GGA-PBEsol gives ordered Ba0.5Sr0.5ZrO3 (Fm-3m, No. 225) (remark: doubtful) a m_h* (harmonic average over directions) of 1.219 mₑ.
GGA-PBE gives ordered LiTa0.5Nb0.5O3 (R3, No. 146) a m_h* (harmonic average over directions) of 1.918 mₑ.
PBE+D3 gives InAl2N3 (Cm, No. 8) (+1.6% biaxial strain in the (100) plane) (remark: doubtful) a m_h* (harmonic average over directions) of 1.137 mₑ.
r2SCAN meta-GGA predicts that KLaZr2O6 (I-42m, No. 121) (+1.2% biaxial strain in the (001) plane) has a m_h* (harmonic average over directions) of 1.374 mₑ, a strain energy per atom of 3.337 meV/atom and a mean in-plane stress σ_∥ (positive = tensile) of 3.406 GPa.
GGA-PBE gives Sr2HfSnO6 (Fm-3m) (at 4 GPa) (remark: doubtful) a m_h* (harmonic average over directions) of 1.250 mₑ.
SCAN gives ordered PbHf0.5Ti0.5O3 (P4/mmm, No. 123) (at 6 GPa) a m_h* (harmonic average over directions) of 0.432 mₑ.
GGA-PBEsol gives ordered Ge0.25Si0.75O2 (C2, No. 5) (-1% uniaxial strain along [010]) a m_h* (harmonic average over directions) of 2.362 mₑ, a strain energy per atom of 0.383 meV/atom and a tension-positive uniaxial stress of -0.441 GPa.
GGA-PBE gives Y2Ga2AlN5 (I4mm, No. 107) a m_h* (harmonic average over directions) of 0.389 mₑ.
SCAN gives Li6HgO4 (P42/nmc, No. 137) a m_h* (harmonic average over directions) of 2.411 mₑ.
r2SCAN meta-GGA predicts that In5AlP6 (P-4m2, No. 115) (at 6 GPa) has a m_h* (harmonic average over directions) of 0.243 mₑ.
GGA-PBE gives La2TiBiO6 (R3, No. 146) (remark: doubtful) a m_h* (harmonic average over directions) of 7.001 mₑ.
GFN1-xTB (tight binding) gives ordered WS0.25Se1.75 (Pm, No. 6) (+1.2% shear strain between [010] and [001]) a m_h* (harmonic average over directions) of 0.794 mₑ, a strain energy per atom of 0.138 meV/atom and a stress in shear of 0.199 GPa.
GGA-PBEsol gives corundum-type indium(III) oxide (R-3c, No. 167) (remark: doubtful: two programs disagree under PBEsol) a m_h* (harmonic average over directions) of 1.607 mₑ.
GGA-PBEsol predicts that ordered SrHf0.5Ti0.5O3 (P4/mmm, No. 123) (-1% biaxial strain in the (100) plane) has a m_h* (harmonic average over directions) of 1.227 mₑ, a strain energy per atom of 3.118 meV/atom and a mean in-plane stress σ_∥ (positive = tensile) of -3.719 GPa.
DFT-LDA gives antifluorite sodium selenide (Fm-3m, No. 225) (-1% biaxial strain in the (110) plane) (remark: doubtful) a m_h* (harmonic average over directions) of 0.696 mₑ.
revPBE+D3(BJ) predicts that ordered Sn0.25Ge0.75O2 (Cmmm, No. 65) (-2.4% uniaxial strain along [010]) has a m_h* (harmonic average over directions) of 1.404 mₑ.
GGA-PBE gives Sc3BAlN5 (Cm, No. 8) a m_h* (harmonic average over directions) of 0.627 mₑ.
PBE+D3(BJ) gives InGa5Se4S2 (Cm, No. 8) a m_h* (harmonic average over directions) of 0.252 mₑ.
r2SCAN+D3(BJ) gives Zn4SiGe3N8 (P1) (-2.4% uniaxial strain along [010]) a m_h* (harmonic average over directions) of 1.306 mₑ, a strain energy per atom of 4.081 meV/atom and a tension-positive uniaxial stress of -4.659 GPa.
GGA-PBEsol gives PbFCl (P63/mmc) (-0.5% uniaxial strain along [0001]) a m_h* (harmonic average over directions) of 0.784 mₑ, a strain energy per atom of 0.115 meV/atom and a tension-positive uniaxial stress of -0.164 GPa.
GGA-PBE gives InScAlN3 (Cm) (remark: doubtful) a m_h* (harmonic average over directions) of 1.120 mₑ.
GLLB-SC predicts that a freestanding sheet of W3S5Se (+2.25% uniaxial strain along a shortest lattice vector, other dimensions held) has a m_h* (harmonic average over directions) of 1.757 mₑ.
GGA-PBE predicts that titanium dioxide (Fm-3m, No. 225) (on the lattice of ZrO2) has a m_h* (harmonic average over directions) of 0.571 mₑ. As measured, unstrained TiO2 (anatase, I41/amd) has a hole mass of 0.8 m_e.
vdW-DF-C09 gives WMoO6 (Cmm2) (+2% uniaxial strain along [100]) (remark: doubtful) a m_h* (harmonic average over directions) of 1.799 mₑ.